We ran DFT (PBEsol) on MoC2 (P6222) and found that its lowest optical phonon at the zone centre (negative if imaginary) is -458.9 cm⁻¹. We ran Stillinger-Weber (force field) on Cd4SSeTe2 (Pm, #6) (under biaxial strain of -1.5% in the (001) plane) and found that its lowest optical phonon at the zone centre (negative if imaginary) is 58.99 cm⁻¹. We ran PET-OMat-S (machine-learned potential) on Sn4SeTe3 (P4/mmm, #123) (under biaxial strain of -4.5% in the (001) plane) and found that its lowest optical phonon at the zone centre (negative if imaginary) is -33.21 cm⁻¹. We ran DFT (PBE) on wurtzite BP (P6_3mc, #186) (under biaxial strain of -2% in the (0001) plane) and found that its lowest optical phonon at the zone centre (negative if imaginary) is 217.5 cm⁻¹ and its mean electronic relative permittivity is 9.145. In experiments on unstrained BP (zinc-blende, F-43m), the electronic permittivity is 8.2.